Computed values

IrTe2 (C2/m), (110) surface, 9.3 Å film by optB88-vdW → electronic density of states near the Fermi level (within about 0.2 eV) 0.569 states/eV per atom
Mo (Im-3m), (110) surface, 4.5 Å film by DFT-PBE → electronic density of states near the Fermi level (within about 0.2 eV) 1.076 states/eV per atom
FeB (Pnma), (001) surface, 7.9 Å film by DFT-PBEsol → electronic density of states near the Fermi level (within about 0.2 eV) 0.661 states/eV per atom, spin polarization near the Fermi level -47.06 %, largest local magnetic moment (spin contribution) 1.800 μB
CrFeAs(100) slab (P4/nmm, tetragonal), 5.4 Å film by DFT-PBEsol (remark: doubtful) → electronic density of states near the Fermi level (within about 0.2 eV) 1.197 states/eV per atom, spin polarization near the Fermi level -25.61 %, largest local magnetic moment (spin contribution) 2.902 μB
Ti$_2$CN(110) slab (P4/mmm, tetragonal), 12.9 Å film by optB88-vdW → electronic density of states near the Fermi level (within about 0.2 eV) 0.325 states/eV per atom
Ti$_2$S$_2$Se (P$\bar{3}$m1, trigonal) by DFT-PBEsol (remark: doubtful) → electronic density of states near the Fermi level (within about 0.2 eV) 0.666 states/eV per atom
ordered Hf$_{0.5}$Zr$_{0.5}$(11$\bar{2}$0) slab (P$\bar{6}$m2, hexagonal), 16.1 Å film by DFT-PBE → electronic density of states near the Fermi level (within about 0.2 eV) 0.917 states/eV per atom
TiWSi$_4$ (F222, orthorhombic) by DFT-PBEsol → electronic density of states near the Fermi level (within about 0.2 eV) 0.334 states/eV per atom
MoAs, (001) film, about 10 Å thick by DFT-PBE → electronic density of states near the Fermi level (within about 0.2 eV) 0.785 states/eV per atom
PbSiGe2 (P3m1) by DFT-PBEsol → electronic density of states near the Fermi level (within about 0.2 eV) 0.208 states/eV per atom
W2Mo (C2/m), (100) surface, 19.1 Å film by DFT-PBE → electronic density of states near the Fermi level (within about 0.2 eV) 0.748 states/eV per atom
LiAuSn$_2$(10$\bar{1}$0) slab (P$\bar{3}$m1, trigonal), 7.5 Å film by DFT-PBEsol → electronic density of states near the Fermi level (within about 0.2 eV) 0.358 states/eV per atom
FeRu (P4/mmm, tetragonal) by DFT-PBE (remark: doubtful) → electronic density of states near the Fermi level (within about 0.2 eV) 1.339 states/eV per atom, average Fermi velocity 4.474 10⁵ m/s
BaGe$_3$ (P6$_3$/mmc, hexagonal) by PBEsol+D3(BJ) (remark: doubtful) → electronic density of states near the Fermi level (within about 0.2 eV) 0.285 states/eV per atom
TaMo$_4$(0001) slab (R$\bar{3}$m, rhombohedral), 4.6 Å film by DFT-PBE → electronic density of states near the Fermi level (within about 0.2 eV) 1.176 states/eV per atom
TaHfSe$_4$ (P2/m, monoclinic) by PBE+D3(BJ) → electronic density of states near the Fermi level (within about 0.2 eV) 0.351 states/eV per atom